When an ordered monolayer of the alkyne C6H10 (R-C≡CH → RCC* + ½ H2, R = butyl) on clean Ru(0001) single-crystal surface (coverage 4.54 molecules nm⁻², 2 per surface cell) is calculated with rev-vdW-DF2 (remark: this kind of calculation missed its lab check; such changes were mostly too negative), the change in work function on coating is -1.40 eV.

We ran RPBE//rev-vdW-DF2 on MoO2Cl2* + Si* → MoO2Cl* + SiCl* on Mo(110) (16.9 Si/nm² precoverage) (in-plane cell area 1.12 nm²) (remark: the surface itself rearranges; the layer rearranges into a higher form than its reference, and a lower one may exist; a ligand has nearly left the adsorbed molecule) and found that its activation barrier from the separately adsorbed reactants is 0.68 eV.

When one H2O molecule in Ta2O5 in the amorphous state (site of lowest insertion energy in one supercell, nearest atom of the unperturbed glass 2.45 Å from its center, tightest contact H–O 1.88 Å) is calculated with r²SCAN on r²SCAN+rVV10 geometries (remark: not checked against measurements; a learned potential made the glass; for the intact gas, which may also react with the glass), the solution energy (from the free gas, negative if bound) is -0.69 eV.

When Ga-doped wurtzite Al0.67Sc0.33N with Ga on 16.7% of cation sites ((0001) film, εxx = εyy = 0%, single SQS cell (Al24Sc16Ga8N48)) is calculated with DFT-r2SCAN (remark: not checked against measurements), the longitudinal sound speed along c at open circuit is 8.29 km/s.

We ran DFT-r2SCAN on TaN (tantalum nitride) in Fm-3m (under uniaxial tension along [111], all other stress components relaxed) (remark: in r2SCAN the structure is unstable, or nearly so, even before it's strained) and found that its transverse strain (perpendicular to the load and to [1-10], at 1% tensile strain) is -0.4 %, its transverse strain (perpendicular to the load and to [1-10], at 2.5% tensile strain) is -1.1 %, its transverse strain (perpendicular to the load and to [1-10], at 5% tensile strain) is -2.1 %, its transverse strain (perpendicular to the load and to [1-10], at 7.5% tensile strain) is -3.0 %, its transverse strain (perpendicular to the load and to [1-10], at 10% tensile strain) is -3.9 % and its transverse strain (perpendicular to the load and to [1-10], at 12.5% tensile strain) is -4.8 %.

We ran r²SCAN+rVV10 on an adatom of Ni on free-standing monolayer 1T-PtS2 (remark: the same atoms are lower as another defect; such values missed their lab check) and found that its transition level above valence band (+1/0) is 0.75 eV, its transition level below conduction band (+1/0) is 1.31 eV, its transition level relative to the vacuum level (+1/0) is -5.93 eV, its transition level above valence band (0/-1) is 1.88 eV, its transition level below conduction band (0/-1) is 0.18 eV and its transition level relative to the vacuum level (0/-1) is -4.80 eV.

When TiO2 in the rutile structure with Te occupying 2 of the Ti sites in 8 formula units (single stress-free SQS cell, Cm, axes as in undistorted rutile, a ≤ b) is calculated with DFT-PBEsol (remark: not checked against measurements), the lattice constant a is 4.684 Å, the lattice constant b is 4.684 Å, the lattice constant c is 3.075 Å, the volume per formula unit is 33.73 Å³ and the largest deviation of a cell angle from 90° is 0.1 degrees.

When an O atom (bonded to 3 In; 2.70 Å from the defect) at interstitial H (charge -1; as H on metal; nearest metals In at 1.8 Å, In at 2.0 Å, In at 2.2 Å, In at 3.0 Å and In at 3.4 Å) in amorphous In2O3 is calculated with DFT-r2SCAN (remark: such values missed their lab check; a learned potential made the glass; usually not the lowest form at this charge; includes a lasting rearrangement of the glass), the quadrupole coupling C_Q of ¹⁷O is 4.47 MHz and the field-gradient asymmetry η is 0.64.